Crystal & Space group & Case & Theory & Remark & Result \\
\hline
zincblende SiGe & - & complex of a Ge vacancy and Si-site P, ordered alloy, total magnetic moment 1 μB for q = 0 and 0 μB for q = -1 & DFT-r2SCAN & the same atoms are lower as another defect; from an extrapolated curve; such values missed their lab check & Franck–Condon shift dFC in charge state 0, from the geometry of charge state -1 0.25 eV; electron–phonon coupling strength (Huang–Rhys factor) in charge state 0, from the geometry of charge state -1 21 \\
monoclinic hafnium(IV) oxide & - & complex of Hf-site Sn and O-site C, O site in a shell of 4 Hf, mean radius 2.20 Å, charge states -1 and -2 with net moments of 1 μB and 0 μB respectively & DFT-r2SCAN & one charge is never the lowest (negative U); such values missed their lab check & Franck–Condon shift dFC in charge state -1, from the geometry of charge state -2 0.91 eV; electron–phonon coupling strength (Huang–Rhys factor) in charge state -1, from the geometry of charge state -2 24; effective phonon energy ħΩ in charge state -1, along the -1/-2 configuration coordinate 30 meV; Franck–Condon shift dFC in charge state -2, from the geometry of charge state -1 0.93 eV; electron–phonon coupling strength (Huang–Rhys factor) in charge state -2, from the geometry of charge state -1 24; effective phonon energy ħΩ in charge state -2, along the -1/-2 configuration coordinate 32 meV \\
hafnium zirconate & Pc, No. 7 & N interstitial, spin magnetic moments of 0 and 1 μB in charge states +3 and +2, respectively, metastable in charge state +2 & DD-r2SCAN & such values missed their lab check & Franck–Condon shift dFC in charge state +3, from the geometry of charge state +2 1.97 eV; Franck–Condon shift dFC in charge state +2, from the geometry of charge state +3 4.02 eV \\
3C-carborundum & F-43m, No. 216 & Si-site Co, μ_tot(q = -1) = 4 μB, μ_tot(q = -2) = 3 μB & DD-r2SCAN & the spin is unsure; such values missed their lab check & Franck–Condon shift dFC in charge state -1, from the geometry of charge state -2 0.25 eV; electron–phonon coupling strength (Huang–Rhys factor) in charge state -1, from the geometry of charge state -2 2.9; effective phonon energy ħΩ in charge state -1, along the -1/-2 configuration coordinate 79 meV; Franck–Condon shift dFC in charge state -2, from the geometry of charge state -1 0.25 eV; electron–phonon coupling strength (Huang–Rhys factor) in charge state -2, from the geometry of charge state -1 2.8; effective phonon energy ħΩ in charge state -2, along the -1/-2 configuration coordinate 80 meV \\
α-aluminum(III) oxide & - & O-site Te, μ_tot(q = +4) = 0 μB, μ_tot(q = +3) = 1 μB & DFT-r2SCAN & it has rearranged away from the named sites; one charge is never the lowest (negative U); an unsure charge correction; such values missed their lab check & Franck–Condon shift dFC in charge state +4, from the geometry of charge state +3 1.46 eV; electron–phonon coupling strength (Huang–Rhys factor) in charge state +4, from the geometry of charge state +3 36; effective phonon energy ħΩ in charge state +4, along the +4/+3 configuration coordinate 33 meV; Franck–Condon shift dFC in charge state +3, from the geometry of charge state +4 1.56 eV; electron–phonon coupling strength (Huang–Rhys factor) in charge state +3, from the geometry of charge state +4 38; effective phonon energy ħΩ in charge state +3, along the +4/+3 configuration coordinate 34 meV \\
wurtzite aluminium nitride & - & complex of a N vacancy and Al-site Si, spin magnetic moments of 1 and 0 μB in charge states -1 and -2, respectively, metastable in charge state -2 & DD-r2SCAN & one charge is never the lowest (negative U); a lower electronic state was found; such values missed their lab check & Franck–Condon shift dFC in charge state -1, from the geometry of charge state -2 0.77 eV; electron–phonon coupling strength (Huang–Rhys factor) in charge state -1, from the geometry of charge state -2 13; effective phonon energy ħΩ in charge state -1, along the -1/-2 configuration coordinate 53 meV; Franck–Condon shift dFC in charge state -2, from the geometry of charge state -1 0.74 eV; electron–phonon coupling strength (Huang–Rhys factor) in charge state -2, from the geometry of charge state -1 12; effective phonon energy ħΩ in charge state -2, along the -1/-2 configuration coordinate 53 meV \\
cubic calcium difluoride & - & Ca-site Y, μ_tot(q = +1) = 0 μB, μ_tot(q = 0) = 1 μB & DFT-r2SCAN & one charge is never the lowest (negative U); such values missed their lab check & Franck–Condon shift dFC in charge state +1, from the geometry of charge state 0 1.68 eV; electron–phonon coupling strength (Huang–Rhys factor) in charge state +1, from the geometry of charge state 0 38; effective phonon energy ħΩ in charge state +1, along the +1/0 configuration coordinate 39 meV; effective phonon energy ħΩ in charge state 0, along the +1/0 configuration coordinate 36 meV; emission FWHM at 0 K for hole capture in charge state 0 0.66 eV \\
indium gallium zinc oxide & P2/m, No. 10 & complex of a Zn-on-Ga antisite defect and In-site W, with an ordered cation distribution, In sublattice site surrounded by 6 O at 2.19 Å on average, net spin moment 0 μB when the charge is +2 and 1 μB when it is +1 & DFT-HSE06 & such values missed their lab check & Franck–Condon shift dFC in charge state +2, from the geometry of charge state +1 1.09 eV; electron–phonon coupling strength (Huang–Rhys factor) in charge state +2, from the geometry of charge state +1 51; effective phonon energy ħΩ in charge state +2, along the +2/+1 configuration coordinate 18 meV; effective phonon energy ħΩ in charge state +1, along the +2/+1 configuration coordinate 17 meV; emission FWHM at 0 K for hole capture in charge state +1 0.36 eV \\
diamond cubic elemental silicon & - & complex of substitutional Al and substitutional Al, μ_tot(q = -1) = 1 μB, μ_tot(q = -2) = 0 μB & HISS & the pair isn't bound at some charges; such values missed their lab check & Franck–Condon shift dFC in charge state -1, from the geometry of charge state -2 0.21 eV; electron–phonon coupling strength (Huang–Rhys factor) in charge state -1, from the geometry of charge state -2 7.0; effective phonon energy ħΩ in charge state -1, along the -1/-2 configuration coordinate 31 meV; Franck–Condon shift dFC in charge state -2, from the geometry of charge state -1 0.22 eV; electron–phonon coupling strength (Huang–Rhys factor) in charge state -2, from the geometry of charge state -1 6.3; effective phonon energy ħΩ in charge state -2, along the -1/-2 configuration coordinate 35 meV \\
monoclinic zirconium(IV) oxide & - & C interstitial, spin magnetic moments of 0 and 1 μB in charge states 0 and -1, respectively, metastable in charge state 0 & DD-r2SCAN & one charge is never the lowest (negative U); a lower electronic state was found; such values missed their lab check & Franck–Condon shift dFC in charge state 0, from the geometry of charge state -1 1.54 eV; electron–phonon coupling strength (Huang–Rhys factor) in charge state 0, from the geometry of charge state -1 39; effective phonon energy ħΩ in charge state 0, along the 0/-1 configuration coordinate 35 meV; Franck–Condon shift dFC in charge state -1, from the geometry of charge state 0 1.44 eV; electron–phonon coupling strength (Huang–Rhys factor) in charge state -1, from the geometry of charge state 0 32; effective phonon energy ħΩ in charge state -1, along the 0/-1 configuration coordinate 40 meV \\
bixbyite In2O3 & Ia-3 & Te on O's site, net spin 1 μB at charge +1 and 0 μB at charge 0 & DFT-r2SCAN & one charge is never the lowest (negative U); from an extrapolated curve; such values missed their lab check & Franck–Condon shift dFC in charge state 0, from the geometry of charge state +1 0.75 eV; electron–phonon coupling strength (Huang–Rhys factor) in charge state 0, from the geometry of charge state +1 44 \\
B1 magnesium monoxide & - & Mg-site Ag, μ_tot(q = +2) = 1 μB, μ_tot(q = +1) = 2 μB & HISS & such values missed their lab check & Franck–Condon shift dFC in charge state +2, from the geometry of charge state +1 1.24 eV; electron–phonon coupling strength (Huang–Rhys factor) in charge state +2, from the geometry of charge state +1 17; effective phonon energy ħΩ in charge state +2, along the +2/+1 configuration coordinate 66 meV; Franck–Condon shift dFC in charge state +1, from the geometry of charge state +2 1.43 eV; electron–phonon coupling strength (Huang–Rhys factor) in charge state +1, from the geometry of charge state +2 20; effective phonon energy ħΩ in charge state +1, along the +2/+1 configuration coordinate 66 meV \\
carbon & Fd-3m, No. 227 & complex of a H interstitial and substitutional S, μ_tot(q = +1) = 0 μB, μ_tot(q = 0) = 1 μB & HISS & such values missed their lab check & Franck–Condon shift dFC in charge state +1, from the geometry of charge state 0 0.60 eV; electron–phonon coupling strength (Huang–Rhys factor) in charge state +1, from the geometry of charge state 0 8.5; effective phonon energy ħΩ in charge state +1, along the +1/0 configuration coordinate 71 meV; Franck–Condon shift dFC in charge state 0, from the geometry of charge state +1 0.48 eV; electron–phonon coupling strength (Huang–Rhys factor) in charge state 0, from the geometry of charge state +1 7.2; effective phonon energy ħΩ in charge state 0, along the +1/0 configuration coordinate 66 meV \\
β-trisilicon tetranitride & P6_3/m, No. 176 & complex of Si-site C and Si-site C, spin magnetic moments of 1 and 0 μB in charge states -1 and -2, respectively, metastable in charge state -1 & DFT-r2SCAN & one charge is never the lowest (negative U); from an extrapolated curve; such values missed their lab check & Franck–Condon shift dFC in charge state -1, from the geometry of charge state -2 0.35 eV; electron–phonon coupling strength (Huang–Rhys factor) in charge state -1, from the geometry of charge state -2 4.4 \\
alpha-quartz silicon(IV) oxide & P3_221, No. 154 & Si-site Ag, μ_tot(q = 0) = 1 μB, μ_tot(q = -1) = 0 μB & DD-r2SCAN & a lower electronic state was found; such values missed their lab check & Franck–Condon shift dFC in charge state 0, from the geometry of charge state -1 1.66 eV; Franck–Condon shift dFC in charge state -1, from the geometry of charge state 0 2.31 eV \\
zinc-blende InP & F-43m & In on P's site, net spin 2 μB at charge +2 and 3 μB at charge +1 & DFT-r2SCAN & the spin is unsure; from an extrapolated curve; such values missed their lab check & Franck–Condon shift dFC in charge state +2, from the geometry of charge state +1 0.16 eV; electron–phonon coupling strength (Huang–Rhys factor) in charge state +2, from the geometry of charge state +1 14 \\
A-lanthanum sesquioxide & - & La-site Ni, μ_tot(q = 0) = 3 μB, μ_tot(q = -1) = 2 μB & HISS & such values missed their lab check & Franck–Condon shift dFC in charge state 0, from the geometry of charge state -1 1.45 eV; electron–phonon coupling strength (Huang–Rhys factor) in charge state 0, from the geometry of charge state -1 30; effective phonon energy ħΩ in charge state 0, along the 0/-1 configuration coordinate 45 meV; Franck–Condon shift dFC in charge state -1, from the geometry of charge state 0 1.48 eV; electron–phonon coupling strength (Huang–Rhys factor) in charge state -1, from the geometry of charge state 0 34; effective phonon energy ħΩ in charge state -1, along the 0/-1 configuration coordinate 40 meV \\
β-Ga2O3 & C2/m & Mo on Ga's site, on the Ga site with 6 O neighbours at a mean 2.00 Å, net spin 0 μB at charge +3 and 1 μB at charge +2, in a metastable form at charge +3 & DFT-HSE06 & such values missed their lab check & Franck–Condon shift dFC in charge state +3, from the geometry of charge state +2 1.06 eV; electron–phonon coupling strength (Huang–Rhys factor) in charge state +3, from the geometry of charge state +2 28; effective phonon energy ħΩ in charge state +3, along the +3/+2 configuration coordinate 32 meV; Franck–Condon shift dFC in charge state +2, from the geometry of charge state +3 1.13 eV; electron–phonon coupling strength (Huang–Rhys factor) in charge state +2, from the geometry of charge state +3 29; effective phonon energy ħΩ in charge state +2, along the +3/+2 configuration coordinate 33 meV \\
rutile (titanium(IV) oxide) & - & Ti vacancy, spin magnetic moments of 1 and 0 μB in charge states -1 and -2, respectively, metastable in charge state -2 & HISS & one charge is never the lowest (negative U); depends on the cell's size; such values missed their lab check & Franck–Condon shift dFC in charge state -1, from the geometry of charge state -2 1.78 eV; electron–phonon coupling strength (Huang–Rhys factor) in charge state -1, from the geometry of charge state -2 43; effective phonon energy ħΩ in charge state -1, along the -1/-2 configuration coordinate 38 meV; Franck–Condon shift dFC in charge state -2, from the geometry of charge state -1 1.73 eV; electron–phonon coupling strength (Huang–Rhys factor) in charge state -2, from the geometry of charge state -1 34; effective phonon energy ħΩ in charge state -2, along the -1/-2 configuration coordinate 46 meV \\
zinc-blende GaP & F-43m & interstitial P, net spin 0 μB at charge +1 and 1 μB at charge 0, in a metastable form at charge +1 & DFT-r2SCAN & such values missed their lab check & Franck–Condon shift dFC in charge state +1, from the geometry of charge state 0 0.21 eV; electron–phonon coupling strength (Huang–Rhys factor) in charge state +1, from the geometry of charge state 0 23; effective phonon energy ħΩ in charge state +1, along the +1/0 configuration coordinate 8 meV; Franck–Condon shift dFC in charge state 0, from the geometry of charge state +1 0.23 eV; electron–phonon coupling strength (Huang–Rhys factor) in charge state 0, from the geometry of charge state +1 17; effective phonon energy ħΩ in charge state 0, along the +1/0 configuration coordinate 13 meV \\
zinc-blende AlAs & F-43m & interstitial H, net spin 0 μB at charge +1 and 1 μB at charge 0 & DFT-r2SCAN & a lower electronic state was found; one charge is never the lowest (negative U); from an extrapolated curve; such values missed their lab check & Franck–Condon shift dFC in charge state 0, from the geometry of charge state +1 0.90 eV \\
alpha-quartz GeO2 & P3121 & Y on Ge's site, net spin 1 μB at charge 0 and 0 μB at charge -1 & DFT-r2SCAN & the same atoms are lower as another defect; such values missed their lab check & Franck–Condon shift dFC in charge state 0, from the geometry of charge state -1 0.60 eV; Franck–Condon shift dFC in charge state -1, from the geometry of charge state 0 1.43 eV \\
C-type yttrium sesquioxide & - & Y-site Zn, Y site type: 6 × O at mean 2.28 Å, spin polarization 3 μB at q = +2 and 2 μB at q = +1, metastable minimum used for q = +1 & HISS & the same atoms are lower as another defect; the spin is unsure; such values missed their lab check & Franck–Condon shift dFC in charge state +2, from the geometry of charge state +1 1.33 eV; electron–phonon coupling strength (Huang–Rhys factor) in charge state +2, from the geometry of charge state +1 38; effective phonon energy ħΩ in charge state +2, along the +2/+1 configuration coordinate 30 meV; Franck–Condon shift dFC in charge state +1, from the geometry of charge state +2 1.39 eV; electron–phonon coupling strength (Huang–Rhys factor) in charge state +1, from the geometry of charge state +2 38; effective phonon energy ħΩ in charge state +1, along the +2/+1 configuration coordinate 32 meV \\
diamond-cubic germanium & Fd-3m, No. 227 & complex of a Li interstitial and a monovacancy, μ_tot(q = -1) = 2 μB, μ_tot(q = -2) = 1 μB & HISS & the spin is unsure; from an extrapolated curve; such values missed their lab check & Franck–Condon shift dFC in charge state -1, from the geometry of charge state -2 0.21 eV; electron–phonon coupling strength (Huang–Rhys factor) in charge state -1, from the geometry of charge state -2 17 \\